{"compound": "ordered Ta₂.₅Nb₀.₅Rh", "space_group": "No. 115", "system": "W dopant on a Nb site, on 1 of 4 sublattice sites", "method": "r2SCAN+SOC", "electronic DOS in a window of about ±0.4 eV centered on the Fermi energy [states/eV per atom]": 0.672}
{"compound": "TiTaW2Mo4", "space_group": "R-3m", "system": "Nb substituting for Ti, 25% Nb", "method": "DFT-PBEsol", "electronic DOS in a window of about ±0.4 eV centered on the Fermi energy [states/eV per atom]": 0.586}
{"compound": "Fe₁₃Ge₃", "space_group": "No. 221", "system": "Mo dopant on a Fe site (site 1 of 4), on 1 of 26 sublattice sites", "method": "DFT-PBEsol", "electronic DOS in a window of about ±0.4 eV centered on the Fermi energy [states/eV per atom]": 0.931, "spin polarisation in the vicinity of the Fermi level [%]": 8.26, "total spin moment ms of the cell [Bohr magnetons]": 43.54, "largest atomic spin magnetic moment [Bohr magnetons]": 2.531}
{"compound": "CuSn2SeS3", "space_group": "R-3m", "method": "hybrid DFT (HSE06)", "electronic DOS in a window of about ±0.4 eV centered on the Fermi energy [states/eV per atom]": 0.314}
{"compound": "Y₈P₄Se₃", "space_group": "No. 12", "method": "DFT (LDA)", "electronic DOS in a window of about ±0.4 eV centered on the Fermi energy [states/eV per atom]": 0.386}
{"compound": "Ti2Cu3Al", "space_group": "P63/mmc", "method": "hybrid DFT (HSE06)", "electronic DOS in a window of about ±0.4 eV centered on the Fermi energy [states/eV per atom]": 0.403, "spin polarisation in the vicinity of the Fermi level [%]": -2.77, "largest atomic spin magnetic moment [Bohr magnetons]": 1.338}
{"compound": "La₅Ga₂", "space_group": "No. 15", "method": "SCAN+rVV10", "electronic DOS in a window of about ±0.4 eV centered on the Fermi energy [states/eV per atom]": 1.077}
{"compound": "Ca₂La₃Sn₃", "space_group": "No. 193", "system": "neutral H interstitial defect, 32-atom supercell", "method": "r2SCAN+rVV10", "electronic DOS in a window of about ±0.4 eV centered on the Fermi energy [states/eV per atom]": 0.393}
{"compound": "TaPtCu₄", "space_group": "No. 216", "system": "Pd dopant on a Cu site, on 1 of 16 sublattice sites", "method": "hybrid DFT (HSE06)", "electronic DOS in a window of about ±0.4 eV centered on the Fermi energy [states/eV per atom]": 0.349}
{"compound": "LaYRu2Si2", "space_group": "P4mm", "method": "DFT (r2SCAN)", "electronic DOS in a window of about ±0.4 eV centered on the Fermi energy [states/eV per atom]": 0.601}
{"compound": "MgLaSn", "space_group": "No. 129", "method": "r2SCAN+rVV10", "electronic DOS in a window of about ±0.4 eV centered on the Fermi energy [states/eV per atom]": 0.691}
{"compound": "Ti₄GeC₂Bi", "space_group": "No. 187", "method": "HSEsol", "electronic DOS in a window of about ±0.4 eV centered on the Fermi energy [states/eV per atom]": 0.474}
{"compound": "LaRu", "space_group": "No. 194", "method": "TM", "remark": "doubtful", "electronic DOS in a window of about ±0.4 eV centered on the Fermi energy [states/eV per atom]": 0.571}
{"compound": "Mg3Pt2Au", "space_group": "P4/mmm", "system": "neutral Au vacancy, 54-atom cell", "method": "DFT-PBEsol", "remark": "doubtful", "electronic DOS in a window of about ±0.4 eV centered on the Fermi energy [states/eV per atom]": 0.257}
{"compound": "SrNiCu₂", "space_group": "No. 160", "system": "neutral C interstitial defect, 32-atom supercell", "method": "BEEF-vdW", "electronic DOS in a window of about ±0.4 eV centered on the Fermi energy [states/eV per atom]": 0.518}
{"compound": "ordered Zr₀.₇₅Ti₀.₂₅As", "space_group": "No. 156", "method": "vdW-DF-cx", "electronic DOS in a window of about ±0.4 eV centered on the Fermi energy [states/eV per atom]": 0.415}